{"formula": "wurtzite Al0.67Sc0.33N doped with 16.7% La on the cation sites", "case": "(0001)-oriented film at +3% biaxial strain, single Al24Sc16La8N48 special quasirandom structure, lowest unconstrained polarization-switching path found for 48 formula units", "xc": "HSE06 on r²SCAN+rVV10 geometries", "calculated band gap (at the transition state) [eV]": 3.08}
{"formula": "Si", "case": "S_{Si}-B_{Si} pair, charge 0, spin 1/2, about C3v symmetry, nucleus: B with 3 Si at 2.02 Å, part of the defect and with the most spin", "xc": "DFT-HSE06", "remark": "probably depends on the cell's size", "quadrupole coupling eQVzz/h of ¹¹B [MHz]": 3.17, "field-gradient asymmetry η": 0.00, "net spin on the atom (in its Voronoi cell) [electrons]": 0.291, "net s spin on the atom (in its PAW sphere) [electrons]": 0.011, "net p spin on the atom (in its PAW sphere) [electrons]": 0.118}
{"formula": "bare Mo(110)", "case": "reaction C4H10N* → C4H9* + HN* at a full inhibitor layer of butylamine (bound by BuNH2 → C4H10N* + ½ H2; 5.9 per nm²), 1.54 nm² cell", "xc": "rev-vdW-DF2//r²SCAN+rVV10", "remark": "r2SCAN+rVV10 missed its lab check on layers' densities and losses; the products may lie far above their lowest places", "reaction energy (to the adsorbed products) [eV]": -0.14}
{"formula": "SrTiO3 (perovskite, 4 f.u. cell, 3 Ba in place of Sr)", "case": "lowest arrangement found, (111) film at 0% biaxial strain, space group Pm, pseudocubic axes a ≤ b ≤ c, single domain at 0 K and fixed strain", "xc": "DFT-PBEsol", "remark": "the same calculation in r2SCAN+rVV10 missed its lab check; for one orientation of the dopants; the cell is polar, so this may be a frozen ferroelectric's response; omits the quantum motion that keeps real SrTiO3 non-polar", "mean static permittivity": 78.8, "static permittivity normal to the film": 91.0, "static permittivity along a": 95.9, "static permittivity along b": 70.3, "static permittivity along c": 70.3}
{"formula": "amorphous SiO2 with 4.1 OH per nm²", "case": "bis(cyclopentadienyl)dimethylhafnium adsorbed on a full inhibitor layer of acetic acid (bound by AcOH + OH* → C2H3O2* + H2O; 3.4 per nm²), less one molecule per cell,, 1.45 nm² cell", "xc": "rev-vdW-DF2//r²SCAN+rVV10", "remark": "not checked against measurements; one patch of a glass that a learned potential made; the slab has a lower form", "molecular adsorption energy (negative if bound) [eV]": -0.69}
{"formula": "clean W(110)", "case": "reaction MoCl5 → MoCl4* + Cl* at a full inhibitor layer of trimethoxy(phenyl)silane (bound by SiPh(OMe)3 → SiC9H13O3* + ½ H2; 1.3 per nm²), less one molecule per cell,, 1.48 nm² supercell, gas pressure 10 Pa", "xc": "transition-state theory on rev-vdW-DF2//r²SCAN+rVV10", "remark": "not checked against measurements; an unconfirmed saddle; other bonds change too; the product can fall back, so it assumes a further step that takes 1 s; with estimated vibrations", "log10 of the net rate per site in s⁻¹, ignoring competing reactions (250 °C)": -0.2, "log10 of the net rate per site in s⁻¹, ignoring competing reactions (400 °C)": 0.1, "log10 of the net rate per site in s⁻¹, ignoring competing reactions (550 °C)": 0.2}
{"formula": "otherwise bare anatase TiO2(101) slab carrying 5.2 adsorbed HBr per nm²", "case": "1.16 nm² surface cell", "xc": "r²SCAN+rVV10", "number of broken back bonds in the cell": 0.0}
{"formula": "decomposition of chemisorbed or physisorbed CH3CH2CH2C to surface-bound CH3CH2CHC and H on Co/Si-terminated CoSi(100)", "xc": "optB88-vdW//rev-vdW-DF2", "remark": "not checked against measurements", "reaction energy (each species adsorbed separately) [eV]": 0.41}
{"formula": "hydroxylated monoclinic HfO2(-111), with 2.3 terminal OH and 2.3 bridging OH per nm²", "case": "F atom (bonded to C, and to Hf of the surface) of intact adsorbed hexafluorobutadiene, coverage 0.76 per nm²", "xc": "r²SCAN+rVV10", "remark": "a bond of the surface opens", "bond length F-C [Å]": 1.34, "bond length F-Hf (to the surface) [Å]": 2.52, "height above the adsorbate-free surface's top heavy atom [Å]": 0.6}
{"formula": "a free-standing (001) film of 6 cation layers cut from antipolar orthorhombic (Pbca) Hf0.5Zr0.5O2", "case": "indexed on a 10.0 × 5.2 × 5.1 Å cell, Hf and Zr in alternate planes, in-plane lattice relaxed, with areas as cut, bare", "xc": "r²SCAN+rVV10", "remark": "the same calculation in HSE06 missed its lab check; the k-mesh can miss a band edge", "ionisation energy (from the bulk band edge, mean of both faces) [eV]": 7.30}
{"formula": "gaseous MnOF2", "case": "name: difluorooxomanganese", "xc": "ωB97X-D3(BJ)", "Hirshfeld charge on the Mn atom [e]": 0.71, "Hirshfeld charge on the O atom [e]": -0.23, "Hirshfeld charge on each F atom [e]": -0.24, "Hirshfeld spin population on the Mn atom": 2.94, "Hirshfeld spin population on the O atom": -0.11, "Hirshfeld spin population on each F atom": 0.09}
{"formula": "cubic BN", "case": "H_{i}-v_{B} pair, charge 0, C3v symmetry, local vibrational mode: the only one, mainly a stretch of N-H", "xc": "DFT-r2SCAN", "harmonic wavenumber [cm-1]": 3297, "harmonic wavenumber (D in place of the defect's H) [cm-1]": 2408, "harmonic wavenumber (¹⁵N in place of ¹⁴N at an N 1.02 Å from the defect's H) [cm-1]": 3290}
{"formula": "InGaZnO4 (amorphous)", "case": "Ga atom (bonded to 4 O; 3.15 Å from the defect) at interstitial H (charge -1; as H on metal; nearest metals Zn at 1.8 Å, In at 2.0 Å, Ga at 2.8 Å, Ga at 3.1 Å and In at 3.2 Å)", "xc": "DFT-r2SCAN", "remark": "such values missed their lab check; a learned potential made the glass; usually not the lowest form at this charge", "quadrupole coupling C_Q of ⁷¹Ga [MHz]": 8.1, "field-gradient asymmetry η": 0.46}
{"formula": "amorphous phase of In-Ga-Zn-O with 3:1:2 cation stoichiometry", "case": "Zn atom (neighbours O at 1.92, 1.93, 2.01 and 2.07 Å; nearest metal Ga at 3.07 Å; 2.28 Å from the defect) at interstitial H (charge +1; as a hydroxyl; nearest metals Zn at 2.3 Å, Ga at 2.4 Å, Zn at 2.7 Å, In at 2.8 Å and Ga at 2.9 Å)", "xc": "DFT-r2SCAN", "remark": "such values missed their lab check; a learned potential made the glass", "quadrupole coupling C_Q of ⁶⁷Zn [MHz]": -26.0, "field-gradient asymmetry η": 0.54}
{"formula": "scandium–iron neutral-atom pair in isolation", "case": "lowest-lying state found, measured from the free-atom dissociation limit", "xc": "scalar-relativistic CCSD(T)", "remark": "not checked against measurements; less sure, as one determinant describes the pair poorly", "interaction energy (1.5 Å apart) [eV]": 2.142, "interaction energy (1.6 Å apart) [eV]": 0.648, "interaction energy (1.8 Å apart) [eV]": 0.471}
{"formula": "Ru(chd)(CO)3 adsorbed on Ru(0001) precovered with 7.5 CO per nm²", "case": "1.59 nm² cell, chd: 1,3-cyclohexadiene", "xc": "RPBE//rev-vdW-DF2", "remark": "the same calculation in rev-vdW-DF2 missed its lab check on clean surfaces", "adsorption energy (negative if bound) [eV]": 0.58, "change in adsorption energy from the clean surface (positive if weaker) [eV]": 1.77}
{"formula": "an O vacancy in amorphous Ga-Zn oxide (Ga:Zn = 1:5)", "case": "150-atom sample no. 6", "xc": "r²SCAN + transition-state theory", "remark": "a learned potential made the glass; not checked against measurements; corrected for the glass's own relaxation", "activation energy of the defect's diffusivity (charge +2, 100 to 400 °C) [eV]": 1.22, "log10 of the diffusivity's Arrhenius prefactor in cm²/s (charge +2, 100 to 400 °C)": -1.7}
{"formula": "InP", "sg": "F-43m", "case": "As on P's site at the coherent twin boundary on (111), a rotation twin, charge 0", "xc": "r²SCAN (VASP)", "remark": "not checked against measurements; no larger than its uncertainty", "change in the fault energy per 1% of sites (of the P sites, estimated for a dilute random solution) [mJ/m²]": 0.1}
{"formula": "CH3C(CH2)OH adsorbed on Ni(111)", "xc": "detailed balance with unit sticking on r²SCAN+rVV10//rev-vdW-DF2", "remark": "the same calculation in rev-vdW-DF2 missed its lab check on binding energies", "log10 of the desorption rate constant in s⁻¹ (200 °C)": 3.9, "log10 of the desorption rate constant in s⁻¹ (300 °C)": 6.2, "log10 of the desorption rate constant in s⁻¹ (400 °C)": 7.8}
{"formula": "InN(0001) surface with hydrogen adatoms", "case": "reaction Mg(C5H5)2(g) + H* → MgC5H5* + C5H6(g) (exchange with a surface group; the molecule's C atom bonds to the surface group's H atom, and the rest of the molecule stays on the surface) at a surface In atom, 0.75 ML H coverage, 1.30 nm² surface cell", "xc": "RPBE//r²SCAN+rVV10", "remark": "not checked against measurements", "activation barrier (from an intermediate) [eV]": 0.91, "transition-state energy (relative to the separated reactants) [eV]": 1.63, "reverse barrier (from an intermediate) [eV]": 0.09, "overall barrier (largest rise from any state to a later one, desorption included) [eV]": 1.63}
{"formula": "the reaction MoCl4* + SiCl3* → MoCl3* + SiCl4* on Si-terminated Mo3Si(110)", "xc": "harmonic transition-state theory on rev-vdW-DF2", "remark": "this method missed its lab check on barriers; further bonds break past the saddle", "log10 of the forward rate constant in s⁻¹ (200 °C, per site at unit coverages)": 0.9, "log10 of the forward rate constant in s⁻¹ (300 °C, per site at unit coverages)": 3.0, "log10 of the forward rate constant in s⁻¹ (400 °C, per site at unit coverages)": 4.5, "log10 of the backward rate constant in s⁻¹ (300 °C, per site at unit coverages)": 8.8}
{"formula": "hydrogen-covered Si0.5Ge0.5 (001) surface with 2×1 periodicity, apart from the reaction site, with in-plane lattice constrained to silicon (ε = −2.0%)", "case": "reaction Si2H6(g) → SiH3* + SiH3* (dissociative adsorption) at the two atoms of one dimer (bare Si and bare Si), 2.36 nm² surface cell", "xc": "rev-vdW-DF2//r²SCAN+rVV10", "remark": "r2SCAN+rVV10 missed its lab check on barriers; a lower path may exist; one random arrangement of the alloy", "activation barrier (from the adsorbed state) [eV]": 0.62, "transition-state energy (relative to the separated reactants) [eV]": 0.22, "reverse barrier [eV]": 2.61, "overall barrier (largest rise from any state to a later one) [eV]": 0.62}
{"formula": "gas-phase dissociative ionization e⁻ + TiCp(OH)3 → Ti(OH)3⁺ + Cp + 2 e⁻", "xc": "r²SCAN-D4//ωB97X-D3(BJ)", "remark": "not checked against measurements", "thermochemical threshold energy at 0 K [eV]": 10.19}
{"formula": "amorphous oxide of In and Zn in the atomic ratio 1:5", "case": "Zn atom (bonded to 4 O at 1.94 to 1.98 Å) (the lower in coupling of 2 such), defect-free, melt-quenched sample 1", "xc": "LAK on r²SCAN geometries", "remark": "such values missed their lab check; a learned potential made the glass", "quadrupole coupling C_Q of ⁶⁷Zn [MHz]": -11.5}